First-principles data

An O atom (bonded to 2 In and 2 Zn; 3.95 Å from the defect) at an O vacancy holding one H (charge +1; as H on metal; the missing O was bonded to 3 In and 2 Zn; nearest metals Zn at 1.9 Å, In at 2.1 Å, In at 2.5 Å, In at 2.7 Å and Zn at 2.7 Å) in amorphous ternary oxide containing indium and zinc in a mole ratio of 1 to 2 was studied in LAK on r²SCAN geometries (remark: such values missed their lab check; a learned potential made the glass), where its ¹⁷O quadrupole coupling constant (C_Q) equals -3.12 MHz. sphalerite-structure AlN:(In,La) with 4.17 at.% In and 4.17 at.% La relative to all cations (0 GPa, Al44In2La2N48 quasirandom supercell, single configuration) was studied in LDA (remark: the same calculation in HSE06 missed its lab check), where its calculated band gap Eg (counting any defect levels) equals 2.71 eV. Within r²SCAN, N on O's site next to Zr on Si's site in alpha-quartz SiO2 [P3221] (charge +1, atom: N with 1 O at 1.47 Å, 1 Si at 1.72 Å and 1 Zr at 2.06 Å, part of the defect) is found to have a N Bader charge q (ground state) of -1.12 e. The vacancy-fluorine pair (V_Ga–F_O) in β-Ga2O3 [C2/m] (with the Ga site 4-coordinated by O (⟨d⟩ = 1.84 Å) and the O site 3-coordinated by Ga (⟨d⟩ = 1.91 Å), net spin moment 3 μ_B at q = +1, 2 μ_B at q = 0, q = +1 metastable) was studied in r²SCAN + one-dimensional multiphonon theory with HSE06 coupling (remark: one charge would lose its carrier to a band; the host also self-traps holes; from an extrapolated curve; such values missed their lab check badly, and real capture can be far faster), where its direct MPE hole capture cross section at 300 K (initial charge 0) equals 3.5e-18 cm². A Ga atom (bonded to 1 F at 1.79 Å, 1 O at 1.89 Å and 2 As at 2.45 to 2.54 Å; bonded to the added F; 0.6 Å into the In0.5Ga0.5As from the interface) at a Ga dangling bond (backed by two As and one O) with added F (charge 0; 0.1 Å into the In0.5Ga0.5As from the interface) in a stack of Al2O3 on cation-terminated In0.5Ga0.5As(001) was studied in HSE06 ΔSCF (remark: atoms' shifts narrowly missed their lab check; one small model of the interface; the alloy is an ordered stand-in), where its Ga 2p core-level shift relative to the mean binding energy inside defect-free In0.5Ga0.5As equals 0.32 eV. Within r²SCAN, interstitial Ni in amorphous Zn2SiO4 (averaged over the lowest-energy site in each cell) (remark: not checked against measurements; a learned potential made the glass; inside a band) is found to have a triple donor level (3+/2+) above Ev of -0.05 eV. The reaction H2S(g) → S(surface) + H2(g) on initially bare Ge(100), with buckled dimers (p(2×2)), after adsorbing 12.5 S per nm² (1.28 nm² cell) was studied in HSE06//r²SCAN+rVV10 (remark: r2SCAN+rVV10 missed its lab check on metals; a rebuilt layer, which a real surface needn't reach), where its average ΔE of reaction over the coverage range from zero to the present coverage equals -0.49 eV. Within HSE06, the chlorine-selenium pair (Cl_i–Se_Si) in Si (lowest-energy configuration for each charge state) (remark: a charge isn't stable at this strain) is found to have a charge transition level ε(+1/0) relative to the VBM at +2% biaxial strain in the (001) plane, most favorable defect orientation of 0.868 eV and a thermodynamic transition level (+1/0) relative to the valence band maximum, uniaxial stress along [110] giving +1% strain, energetically preferred orientation of 1.057 eV. the cleavage of the Al–O bond by H3PO4 in water for the AlF2(H2O)-OAl(OH)2(H2O) cluster model of Al2O3 (explicit solvation by 3 further H2O, 1 mol dm⁻³ etchant, mechanism in which the metal first coordinates the new ligand) was studied in LC-ωPBE-D3(BJ)/SMD//B3LYP-D4 (remark: this method missed its lab check; the change with temperature is unreliable; the metal has fewer neighbors than in many solids, so may react far more easily than its film; the metal may hold too few waters; ωB97M-V's barriers on metals are below measured ones; forms with a further bridge, which can be much lower, were left out), where its log10(k_Eyring/s⁻¹) per bond at 80 °C with 1 mol/L etchant equals 7.2 and its log10(k_Eyring/s⁻¹) per bond at 160 °C with 1 mol/L etchant equals 8.2. The zinc-oxygen pair (Zn_Al–O_N) in AlN (charge +1, spin 1/2, about Cs symmetry, nucleus: N with 3 Al at 1.91 Å and 1 Zn at 2.13 Å, with the most spin) was studied in PBEsol on HSE06 geometries, where its isotropic hyperfine parameter A_iso of ¹⁴N equals 7.27 MHz, its axial part b of the ¹⁴N hyperfine interaction (A∥ = a_iso + 2b) equals 14.5 MHz, its quadrupolar coupling constant CQ for nitrogen-14 equals 3.19 MHz and its spin density integrated over the atom's Voronoi cell equals 0.305 electrons. Within transition-state theory on PBEsol with r²SCAN+rVV10's prefactor, a single Ru adatom on monolayer h-BN under 1.5% of biaxial tension (remark: the same calculation in r2SCAN+rVV10 missed its lab check on barriers) is found to have a rate constant k_hop(25 °C) per path, easiest direction of 1600 s⁻¹, a rate constant k_hop(100 °C) per path, easiest direction of 120000 s⁻¹, a rate constant k_hop(250 °C) per path, easiest direction of 1.6e+07 s⁻¹ and a rate constant k_hop(400 °C) per path, easiest direction of 2.4e+08 s⁻¹. an adatom of Ca on free-standing monolayer 2H-WSe2 was studied in dielectric-dependent range-separated hybrid r²SCAN, where its most stable charge state for EF at midgap equals 1 e, its maximum stable defect charge q_max equals 2 e and its minimum stable defect charge q_min equals -1 e. Within HISS, a Si vacancy with added H near the interface of SiO2 on Si(001) (model 3) (3.4 Å into the Si from interface 1) (remark: one site in one model; includes a wider rearrangement of the stack; its rebonding leaves an atom further out short of a bond; not checked against measurements) is found to have a H binding energy at fixed charge state q = -1 (free-atom reference, positive = bound) of 3.06 eV and a dissociation energy to release a free H atom with the Fermi level at the CBM of Si (positive if bound) of 3.06 eV. Within r²SCAN, an O atom (bonded to 2 Ga and 1 Zn at 1.83 to 1.93 Å) in amorphous ternary oxide containing gallium and zinc in a mole ratio of 1 to 1 (pristine, quenched model 6) (remark: such values missed their lab check; a learned potential made the glass) is found to have a ¹⁷O quadrupole coupling constant (C_Q) of 4.23 MHz and an electric field gradient asymmetry parameter of 0.72. Within HSE06, Zn_Hf point defect close to the interface of amorphous HfO2 on amorphous InGa3Zn2O8 (1.7 Å from interface 1 in a-HfO2, coordinated by 6 O) (remark: one site in one model; a metastable level; involves a charge at which the stack's own anions bond to each other; not converged with the cell's size; this method missed its lab check) is found to have a 0/-1 CTL referenced to the VBM of amorphous InGa3Zn2O8 of 2.65 eV, an energy from the 0/-1 transition level up to the amorphous InGa3Zn2O8 CBM of 0.21 eV, a 0/-1 CTL referenced to the VBM of amorphous HfO2 of 2.10 eV and an energy from the 0/-1 transition level up to the amorphous HfO2 CBM of 3.45 eV. The reaction Si-O + CH3OH → Si-OCH3 + H-O of one molecule with one Si-O bond in amorphous SiOCN network in which 11% of the atoms are hydrogen (simulation cell Si40O40N18C10H14) (at one 1.68 Å bond picked for a low product, with the attacked Si bonded to 2 O, 1 N and 1 C, and the leaving O to 2 Si at an angle of 153° to the bond) was studied in r²SCAN on r²SCAN+rVV10 geometries (remark: barely checked against measurements; the glass is a bond-switching model; probably about 0.2 eV too low, to judge by coupled cluster on molecules), where its TS energy (relative to the isolated molecule and bare glass) equals 1.06 eV and its activation barrier ΔE‡ referenced to the molecule's most stable precursor state at the bond equals 1.46 eV.